Computed values

Zr4AgCu [Cmmm] | MACE-MPA-0 (machine-learned potential) | bulk modulus: 108 GPa
hexagonal TiAgAl [P63/mmc] | HSE06 | density of states N(E) averaged over approximately E_F ± 0.2 eV: 0.674 states/eV per atom | G_Hill: 63.58 GPa | polycrystalline Young's modulus (Hill): 162.0 GPa | elastic stiffness c11: 232.2 GPa | elastic stiffness c12: 81.51 GPa | elastic stiffness c13: 64.68 GPa
tetragonal MoVCu2Ge4 [P4mm] | PBEsol (remark: doubtful) | resistivity ρ at 300 K: 126.6 micro-ohm cm
tetragonal titanium orthosilicate (TiSiO4) [I41/a], lattice fixed to that of ZrSiO4 | PBEsol+DMFT | largest long-lived d-shell local moment in the paramagnetic state: 0.026 μB | largest instantaneous d-shell magnetic moment: 1.143 μB
tetragonal TiRh4Zn2Mg [P4/mmm], lattice fixed to that of TiRh4Zn2Al | MS-PBEl | calculated E_g: 0.00 eV
tetragonal CaAu2Ge2 [I4/mmm], lattice fixed to that of CaPd2Ge2 | HSE06 | density of states N(E) averaged over approximately E_F ± 0.2 eV: 0.240 states/eV per atom
ZrIrCoAl [F-43m] | TPSS | magnetization M: 0.25 Bohr magnetons per atom
CaMnSe2O8 [C2/m], on the lattice of CaMnS2O8 | r2SCAN | magnetization M: 0.42 Bohr magnetons per atom
HfRuCoP2 [I-4m2] | r2SCAN | volume: 13.4 Å³ per atom
hexagonal BaAsSi [P-6m2] | HSE06 | density of states N(E) averaged over approximately E_F ± 0.2 eV: 0.342 states/eV per atom | Fermi velocity averaged over the Fermi surface: 8.353 10⁵ m/s
tetragonal CsRbCa2Bi2 [P4mm] | RS-DDH | calculated direct band gap: 1.726 eV
Y2Cu2TeS3 [Cm] | PBEsol | mass per unit volume: 5.202 g/cm^3 | avg. NN distance r_NN: 2.439 angstrom | unit cell dimension a: 14.41 angstrom | unit-cell parameter b: 3.912 angstrom | c lattice constant: 6.778 angstrom | conventional-cell β: 118.0 degrees
LaCu2Si [R-3m] | PBEsol | enthalpy of formation: -0.42 eV/atom
rhombohedral LiRhS2 [R-3m] | SCAN | calculated E_g: 1.27 eV
monoclinic Li2Al2Te3Se [C2] | SCAN | volume: 28.2 Å³ per atom
tetragonal LaAgOSe [P4/nmm], uniaxially strained by -2% along [001] | MACE-MPA-0 (machine-learned potential) | volume: 19.9 Å³ per atom
tetragonal LaScGa2 [P4/mmm], uniaxially strained by +0.5% along [001] | PBEsol | volume: 21.7 Å³ per atom
rhombohedral Mg2Cd5S7 [R3m] | HSE06 | calculated direct band gap: 2.485 eV
monoclinic CaMgScWO6 [Cm] | r2SCAN+D3(BJ)-ATM | volume: 11.5 Å³ per atom
rhombohedral YRhH6 [R-3m] | r2SCAN | mass per unit volume: 5.008 g/cm^3 | avg. NN distance r_NN: 1.731 angstrom | unit cell dimension a: 4.421 angstrom | c lattice constant: 11.62 angstrom | mean bond length between the Y site and its 12 nearest neighbours: 2.435 angstrom
orthorhombic ScInZr2B4 [Cmmm] | LDA | density of states N(E) averaged over approximately E_F ± 0.2 eV: 0.682 states/eV per atom
cubic ZrPdAuSn [F-43m], lattice fixed to that of ZrPdCuSn | r2SCAN | avg. NN distance r_NN: 2.818 angstrom | mean bond length between the Au site and its 8 nearest neighbours: 2.818 angstrom
monoclinic SnGeSi6 [Cm] | PBEsol | wavenumber of the lowest-lying optical phonon at the Brillouin zone centre (negative if imaginary): 64.07 1/cm
Sn2Si3C4Ge [P3m1], +1% uniaxial strain along [11-20] | PBEsol | wavenumber of the lowest-lying optical phonon at the Brillouin zone centre (negative if imaginary): 68.00 1/cm